First-principles data

2H-AlN, Zr(Al)–S(N) pair, charge +1, spin 1/2, about Cs symmetry, nucleus: Al with 4 N at 1.86 to 1.90 Å, 3.23 Å from the atom with the most spin, mean of 2 alike by r²SCAN on HSE06 geometries (remark: the isotropic part lacks core polarization) => isotropic component of the aluminum-27 hyperfine interaction 6.81 MHz, ²⁷Al dipolar hyperfine coupling b (A∥ = a_iso + 2b) 0.84 MHz
alpha-Al₂O₃ [R3̄c, #167], Oᵢ–Hf(Al) pair, charge 0, spin 1/2, about C1 symmetry, nucleus: Al with 6 O at 1.83 to 2.03 Å, 1.91 Å from the atom with the most spin by DD-PBE0 on HSE06 geometries (remark: this charge is never the stable one; the isotropic part lacks core polarization) => isotropic component of the aluminum-27 hyperfine interaction -12.4 MHz, ²⁷Al dipolar hyperfine coupling b (A∥ = a_iso + 2b) 0.85 MHz